Calculated properties

Compound	Symmetry	Functional	Remark	Energy relative to the I4/m order [meV/atom]
Sr2HfSnO6	P4/mbm	DFT-PBEsol	-	7.392
Sr2NiWO6	P4/mcc	SCAN	not the ground state; doubtful: it includes the strain energy of another functional's geometry	109.6
Sr2HfZrO6	P4/mcc	AM05	doubtful: it includes the strain energy of another functional's geometry	0.360
Pb2ZrTiO6	P4/mbm	PBEsol+U	doubtful: it includes the strain energy of another functional's geometry	8.452
Sr2ZrTiO6	P4/mbm	DFT (r2SCAN)	doubtful: it includes the strain energy of another functional's geometry	2.800